Crystal & Space group & System & Functional & Volume [A^3/atom] \\
\hline
Fe2Co3Ni3 & Pmmm & +3% biaxial strain in the (001) plane & DFT-PBEsol & 10.8 \\